First-principles data

HSE predicts that a B vacancy defect (Vac_B) in cubic boron nitride (net magnetization 2 μB (q = +1), 3 μB (q = 0), metastable geometry for q = +1) (remark: may be a broken-symmetry spin state; such values missed their lab check) has a relaxation energy (charge +1, from the geometry of charge 0) of 0.32 eV, a Huang Rhys factor (charge +1, from the geometry of charge 0) of 2.9, an effective phonon energy (charge +1, along the +1/0 configuration coordinate) of 83 meV, a relaxation energy (charge 0, from the geometry of charge +1) of 0.33 eV, a Huang Rhys factor (charge 0, from the geometry of charge +1) of 3.0 and an effective phonon energy (charge 0, along the +1/0 configuration coordinate) of 86 meV.
DD-r²SCAN predicts that an Ag atom occupying a Hf lattice site (Ag_Hf) in HfZrO4 (hafnium zirconate) (space group Pc) (net magnetization 2 μB (q = +1), 1 μB (q = 0), metastable geometry for q = 0) (remark: the same atoms are lower as another defect; such values missed their lab check) has a relaxation energy (charge +1, from the geometry of charge 0) of 1.05 eV, a Huang Rhys factor (charge +1, from the geometry of charge 0) of 30, an effective phonon energy (charge +1, along the +1/0 configuration coordinate) of 28 meV, a relaxation energy (charge 0, from the geometry of charge +1) of 1.27 eV, a Huang Rhys factor (charge 0, from the geometry of charge +1) of 34 and an effective phonon energy (charge 0, along the +1/0 configuration coordinate) of 32 meV.
DD-r²SCAN gives Mg on Ge's site in alpha-quartz GeO2 (space group P3121) (net spin 1 μB at charge -1 and 0 μB at charge -2) (remark: such values missed their lab check) a relaxation energy (charge -1, from the geometry of charge -2) of 1.32 eV, a Huang Rhys factor (charge -1, from the geometry of charge -2) of 40, an effective phonon energy (charge -1, along the -1/-2 configuration coordinate) of 28 meV, a relaxation energy (charge -2, from the geometry of charge -1) of 1.51 eV, a Huang Rhys factor (charge -2, from the geometry of charge -1) of 39 and an effective phonon energy (charge -2, along the -1/-2 configuration coordinate) of 34 meV.
r²SCAN gives Na on C's site in C (space group Fd-3m) (net spin 2 μB at charge -1 and 1 μB at charge -2) (remark: the spin is unsure; such values missed their lab check) a relaxation energy (charge -1, from the geometry of charge -2) of 0.04 eV, a Huang Rhys factor (charge -1, from the geometry of charge -2) of 1.2, an effective phonon energy (charge -1, along the -1/-2 configuration coordinate) of 38 meV, a relaxation energy (charge -2, from the geometry of charge -1) of 0.05 eV, a Huang Rhys factor (charge -2, from the geometry of charge -1) of 1.3 and an effective phonon energy (charge -2, along the -1/-2 configuration coordinate) of 36 meV.
r²SCAN predicts that the Ti-H pair (Ti_Al–H_i) in wurtzite aluminium nitride (net magnetization 0 μB (q = +2), 1 μB (q = +1), metastable geometry for q = +2) (remark: one charge is never the lowest (negative U); the pair isn't bound at some charges; such values missed their lab check) has a relaxation energy (charge +2, from the geometry of charge +1) of 0.84 eV, a Huang Rhys factor (charge +2, from the geometry of charge +1) of 12, an effective phonon energy (charge +2, along the +2/+1 configuration coordinate) of 63 meV, a relaxation energy (charge +1, from the geometry of charge +2) of 0.84 eV, a Huang Rhys factor (charge +1, from the geometry of charge +2) of 13 and an effective phonon energy (charge +1, along the +2/+1 configuration coordinate) of 58 meV.
DD-r²SCAN predicts that Pb on Zr's site in monoclinic ZrO2 (space group P21/c) (net spin 1 μB at charge -1 and 0 μB at charge -2) (remark: one charge is never the lowest (negative U); such values missed their lab check) has a relaxation energy (charge -1, from the geometry of charge -2) of 1.02 eV, a Huang Rhys factor (charge -1, from the geometry of charge -2) of 19, an effective phonon energy (charge -1, along the -1/-2 configuration coordinate) of 49 meV, a relaxation energy (charge -2, from the geometry of charge -1) of 1.06 eV, a Huang Rhys factor (charge -2, from the geometry of charge -1) of 20 and an effective phonon energy (charge -2, along the -1/-2 configuration coordinate) of 47 meV.
DD-r²SCAN gives the In-H pair (In_Ga–H_i) in alpha-gallium mononitride (net magnetization 1 μB (q = 0), 0 μB (q = -1), metastable geometry for q = 0) (remark: one charge is never the lowest (negative U); the pair isn't bound at some charges; such values missed their lab check) a relaxation energy (charge 0, from the geometry of charge -1) of 0.80 eV, a Huang Rhys factor (charge 0, from the geometry of charge -1) of 20, an effective phonon energy (charge 0, along the 0/-1 configuration coordinate) of 36 meV, a relaxation energy (charge -1, from the geometry of charge 0) of 1.03 eV, a Huang Rhys factor (charge -1, from the geometry of charge 0) of 22 and an effective phonon energy (charge -1, along the 0/-1 configuration coordinate) of 43 meV.
HSE predicts that the N-vacancy pair (N_O–Vac_O) in β-gallium sesquioxide (space group C2/m) (4-fold Ga-coordinated O site (mean distance 2.01 Å) and 3-fold Ga-coordinated O site (mean distance 1.87 Å), total magnetic moment 1 μB for q = 0 and 0 μB for q = -1, metastable configuration for q = 0) (remark: one charge is never the lowest (negative U); such values missed their lab check) has a relaxation energy (charge 0, from the geometry of charge -1) of 1.21 eV, a Huang Rhys factor (charge 0, from the geometry of charge -1) of 40, an effective phonon energy (charge 0, along the 0/-1 configuration coordinate) of 25 meV, a relaxation energy (charge -1, from the geometry of charge 0) of 1.39 eV, a Huang Rhys factor (charge -1, from the geometry of charge 0) of 38 and an effective phonon energy (charge -1, along the 0/-1 configuration coordinate) of 32 meV.
r²SCAN gives the Te-vacancy pair (Te_As–Vac_As) in ZB gallium monoarsenide (spin state with total moment 1 μB for defect charge +1 and 0 μB for defect charge 0) (remark: one charge is never the lowest (negative U); such values missed their lab check) a relaxation energy (charge 0, from the geometry of charge +1) of 0.41 eV.
DD-r²SCAN gives the Sn-H pair (Sn_Hf–H_i) in monoclinic hafnium(IV) oxide (space group P21/c) (spin state with total moment 0 μB for defect charge +1 and 1 μB for defect charge 0) (remark: one charge is never the lowest (negative U); such values missed their lab check) a relaxation energy (charge +1, from the geometry of charge 0) of 1.46 eV, a Huang Rhys factor (charge +1, from the geometry of charge 0) of 27, an effective phonon energy (charge +1, along the +1/0 configuration coordinate) of 49 meV, a relaxation energy (charge 0, from the geometry of charge +1) of 1.20 eV, a Huang Rhys factor (charge 0, from the geometry of charge +1) of 26 and an effective phonon energy (charge 0, along the +1/0 configuration coordinate) of 41 meV.
DD-r²SCAN predicts that Ta on Cd's site in zinc-blende CdTe (space group F-43m) (net spin 0 μB at charge +3 and 1 μB at charge +2) (remark: such values missed their lab check) has a relaxation energy (charge +3, from the geometry of charge +2) of 0.28 eV, a Huang Rhys factor (charge +3, from the geometry of charge +2) of 22, an effective phonon energy (charge +3, along the +3/+2 configuration coordinate) of 12 meV, a relaxation energy (charge +2, from the geometry of charge +3) of 0.30 eV, a Huang Rhys factor (charge +2, from the geometry of charge +3) of 22 and an effective phonon energy (charge +2, along the +3/+2 configuration coordinate) of 13 meV.
HISS gives the C-O pair (C_i–O_i) in 4H-carborundum (space group P63mc) (spin state with total moment 1 μB for defect charge +1 and 0 μB for defect charge 0) (remark: such values missed their lab check) a relaxation energy (charge +1, from the geometry of charge 0) of 1.00 eV, a Huang Rhys factor (charge +1, from the geometry of charge 0) of 23, an effective phonon energy (charge +1, along the +1/0 configuration coordinate) of 42 meV, a relaxation energy (charge 0, from the geometry of charge +1) of 0.67 eV, a Huang Rhys factor (charge 0, from the geometry of charge +1) of 11 and an effective phonon energy (charge 0, along the +1/0 configuration coordinate) of 54 meV.
r²SCAN gives the Zr-vacancy pair (Zr_Si–Vac_O) in α-quartz silicon(IV) oxide (space group P3221) (net magnetization 0 μB (q = +2), 1 μB (q = +1), metastable geometry for q = +1) (remark: it has rearranged away from the named sites; one charge is never the lowest (negative U); an unsure charge correction; such values missed their lab check) a relaxation energy (charge +2, from the geometry of charge +1) of 1.26 eV and a relaxation energy (charge +1, from the geometry of charge +2) of 1.83 eV.
DD-r²SCAN gives an Al-on-As antisite defect (Al_As) in B3 aluminium arsenide (spin state with total moment 1 μB for defect charge -1 and 0 μB for defect charge -2) (remark: such values missed their lab check) a relaxation energy (charge -1, from the geometry of charge -2) of 0.27 eV, a Huang Rhys factor (charge -1, from the geometry of charge -2) of 13, an effective phonon energy (charge -1, along the -1/-2 configuration coordinate) of 19 meV, a relaxation energy (charge -2, from the geometry of charge -1) of 0.28 eV, a Huang Rhys factor (charge -2, from the geometry of charge -1) of 14 and an effective phonon energy (charge -2, along the -1/-2 configuration coordinate) of 18 meV.
HISS predicts that Al on Sn's site in rutile SnO2 (space group P42/mnm) (net spin 2 μB at charge +1 and 1 μB at charge 0) (remark: such values missed their lab check) has a relaxation energy (charge +1, from the geometry of charge 0) of 1.42 eV, a Huang Rhys factor (charge +1, from the geometry of charge 0) of 43, an effective phonon energy (charge +1, along the +1/0 configuration coordinate) of 29 meV, a relaxation energy (charge 0, from the geometry of charge +1) of 1.46 eV, a Huang Rhys factor (charge 0, from the geometry of charge +1) of 40 and an effective phonon energy (charge 0, along the +1/0 configuration coordinate) of 32 meV.
HISS predicts that a Na atom occupying an In lattice site (Na_In) in ZB indium monophosphide (spin state with total moment 1 μB for defect charge -1 and 0 μB for defect charge -2) (remark: from an extrapolated curve; such values missed their lab check) has a relaxation energy (charge -1, from the geometry of charge -2) of 0.35 eV and a Huang Rhys factor (charge -1, from the geometry of charge -2) of 23.
HSE gives As on Si's site next to interstitial F in diamond cubic Si (space group Fd-3m) (net spin 0 μB at charge +2 and 1 μB at charge +1) (remark: one charge is never the lowest (negative U); the pair isn't bound at some charges; such values missed their lab check) a relaxation energy (charge +2, from the geometry of charge +1) of 0.25 eV, a Huang Rhys factor (charge +2, from the geometry of charge +1) of 8.8, an effective phonon energy (charge +2, along the +2/+1 configuration coordinate) of 28 meV, a relaxation energy (charge +1, from the geometry of charge +2) of 0.11 eV, a Huang Rhys factor (charge +1, from the geometry of charge +2) of 6.5 and an effective phonon energy (charge +1, along the +2/+1 configuration coordinate) of 18 meV.
r²SCAN gives Ni on Ti's site in rutile TiO2 (space group P42/mnm) (net spin 1 μB at charge -1 and 2 μB at charge -2) (remark: depends on the cell's size; such values missed their lab check) a relaxation energy (charge -1, from the geometry of charge -2) of 0.84 eV, a Huang Rhys factor (charge -1, from the geometry of charge -2) of 16, an effective phonon energy (charge -1, along the -1/-2 configuration coordinate) of 43 meV, a relaxation energy (charge -2, from the geometry of charge -1) of 0.95 eV, a Huang Rhys factor (charge -2, from the geometry of charge -1) of 18 and an effective phonon energy (charge -2, along the -1/-2 configuration coordinate) of 44 meV.
DD-r²SCAN gives an Al atom occupying an Y lattice site (Al_Y) in cubic yttrium sesquioxide (Y site in a shell of 6 O, mean radius 2.28 Å, charge states 0 and -1 with net moments of 0 μB and 1 μB respectively) (remark: from an extrapolated curve; such values missed their lab check) a relaxation energy (charge -1, from the geometry of charge 0) of 1.20 eV and a Huang Rhys factor (charge -1, from the geometry of charge 0) of 31.
HSE gives a Cu atom occupying an Al lattice site (Cu_Al) in sapphire (aluminum(III) oxide) (spin state with total moment 2 μB for defect charge 0 and 1 μB for defect charge -1) (remark: such values missed their lab check) a relaxation energy (charge 0, from the geometry of charge -1) of 1.11 eV, a Huang Rhys factor (charge 0, from the geometry of charge -1) of 16, an effective phonon energy (charge 0, along the 0/-1 configuration coordinate) of 57 meV, a relaxation energy (charge -1, from the geometry of charge 0) of 1.19 eV, a Huang Rhys factor (charge -1, from the geometry of charge 0) of 18 and an effective phonon energy (charge -1, along the 0/-1 configuration coordinate) of 56 meV.
HSE predicts that the As-P pair (As_Ge–P_Ge) in diamond-cubic germanium (spin state with total moment 0 μB for defect charge +2 and 1 μB for defect charge +1) (remark: the pair isn't bound at some charges; such values missed their lab check) has a relaxation energy (charge +2, from the geometry of charge +1) of 0.32 eV, a Huang Rhys factor (charge +2, from the geometry of charge +1) of 17, an effective phonon energy (charge +2, along the +2/+1 configuration coordinate) of 19 meV and an effective phonon energy (charge +1, along the +2/+1 configuration coordinate) of 14 meV.
r²SCAN gives Zn on Hf's site in HfSiO4 (space group I41/amd) (net spin 0 μB at charge 0 and 1 μB at charge -1, in a metastable form at charge -1) (remark: the spin is unsure; one charge is never the lowest (negative U); less sure for a partly filled level; from an extrapolated curve; such values missed their lab check) a relaxation energy (charge 0, from the geometry of charge -1) of 0.48 eV.
DD-r²SCAN predicts that Cl on P's site in zinc-blende GaP (space group F-43m) (net spin 0 μB at charge +2 and 1 μB at charge +1) (remark: one charge is never the lowest (negative U); such values missed their lab check) has a relaxation energy (charge +2, from the geometry of charge +1) of 0.06 eV, a Huang Rhys factor (charge +2, from the geometry of charge +1) of 1.9, an effective phonon energy (charge +2, along the +2/+1 configuration coordinate) of 23 meV, a relaxation energy (charge +1, from the geometry of charge +2) of 0.05 eV, a Huang Rhys factor (charge +1, from the geometry of charge +2) of 1.8 and an effective phonon energy (charge +1, along the +2/+1 configuration coordinate) of 23 meV.
DD-r²SCAN predicts that a vanadium atom occupying a La lattice site in hexagonal lanthanum sesquioxide (space group P-3m1) (spin state with total moment 1 μB for defect charge +1 and 2 μB for defect charge 0) (remark: such values missed their lab check) has a relaxation energy (charge +1, from the geometry of charge 0) of 1.46 eV, a Huang Rhys factor (charge +1, from the geometry of charge 0) of 32, an effective phonon energy (charge +1, along the +1/0 configuration coordinate) of 42 meV, a relaxation energy (charge 0, from the geometry of charge +1) of 1.47 eV, a Huang Rhys factor (charge 0, from the geometry of charge +1) of 35 and an effective phonon energy (charge 0, along the +1/0 configuration coordinate) of 38 meV.
HSE gives the Zn-H pair (Zn_In–H_i) in bixbyite diindium trioxide (In site type: 6 × O at mean 2.19 Å, spin polarization 1 μB at q = +1 and 0 μB at q = 0, metastable minimum used for q = 0) (remark: from an extrapolated curve; such values missed their lab check) a relaxation energy (charge +1, from the geometry of charge 0) of 0.73 eV and a Huang Rhys factor (charge +1, from the geometry of charge 0) of 24.
DD-r²SCAN predicts that the B-C pair (B_Si–C_Si) in β-trisilicon tetranitride (spin state with total moment 0 μB for defect charge -1 and 1 μB for defect charge -2) (remark: the pair isn't bound at some charges; such values missed their lab check) has a relaxation energy (charge -1, from the geometry of charge -2) of 1.23 eV, a Huang Rhys factor (charge -1, from the geometry of charge -2) of 18, an effective phonon energy (charge -1, along the -1/-2 configuration coordinate) of 63 meV, an effective phonon energy (charge -2, along the -1/-2 configuration coordinate) of 45 meV and an emission width at 0 K (hole capture at charge -2) of 0.44 eV.
HISS predicts that a Sb atom occupying a Si lattice site (Sb_Si) in Si2N2O (disilicon dinitride oxide) (space group Cmc21) (net magnetization 1 μB (q = -2), 0 μB (q = -3), metastable geometry for q = -3) (remark: one charge is never the lowest (negative U); the same atoms are lower as another defect; such values missed their lab check) has a relaxation energy (charge -2, from the geometry of charge -3) of 1.38 eV, a Huang Rhys factor (charge -2, from the geometry of charge -3) of 34, an effective phonon energy (charge -2, along the -2/-3 configuration coordinate) of 35 meV, a relaxation energy (charge -3, from the geometry of charge -2) of 1.46 eV, a Huang Rhys factor (charge -3, from the geometry of charge -2) of 39 and an effective phonon energy (charge -3, along the -2/-3 configuration coordinate) of 33 meV.
DD-r²SCAN predicts that the Li-N pair (Li_Zn–N_O) in InGaZnO4 (indium gallium zinc oxide) (space group P2/m) (cation-ordered model, O sublattice site surrounded by 2 Ga + 2 Zn at 1.99 Å on average, spin moment 1 μB at charge +3 and 2 μB at charge +2, higher-energy local minimum at charge +2) (remark: one charge is never the lowest (negative U); from an extrapolated curve; such values missed their lab check) has a relaxation energy (charge +2, from the geometry of charge +3) of 1.37 eV and a Huang Rhys factor (charge +2, from the geometry of charge +3) of 45.
HSE predicts that a F atom occupying an O lattice site (F_O) in zircon-type ZrSiO4 (net magnetization 1 μB (q = 0), 0 μB (q = -1), metastable geometry for q = 0) (remark: one charge is never the lowest (negative U); such values missed their lab check) has a relaxation energy (charge 0, from the geometry of charge -1) of 1.79 eV, a Huang Rhys factor (charge 0, from the geometry of charge -1) of 36, an effective phonon energy (charge 0, along the 0/-1 configuration coordinate) of 46 meV, a relaxation energy (charge -1, from the geometry of charge 0) of 1.70 eV, a Huang Rhys factor (charge -1, from the geometry of charge 0) of 27 and an effective phonon energy (charge -1, along the 0/-1 configuration coordinate) of 59 meV.
r²SCAN predicts that the Na-vacancy pair (Na_Zn–Vac_O) in B4 zinc monoxide (spin state with total moment 1 μB for defect charge 0 and 0 μB for defect charge -1) (remark: one charge is never the lowest (negative U); such values missed their lab check) has a relaxation energy (charge 0, from the geometry of charge -1) of 0.84 eV, a Huang Rhys factor (charge 0, from the geometry of charge -1) of 56, an effective phonon energy (charge 0, along the 0/-1 configuration coordinate) of 12 meV, a relaxation energy (charge -1, from the geometry of charge 0) of 0.93 eV, a Huang Rhys factor (charge -1, from the geometry of charge 0) of 39 and an effective phonon energy (charge -1, along the 0/-1 configuration coordinate) of 20 meV.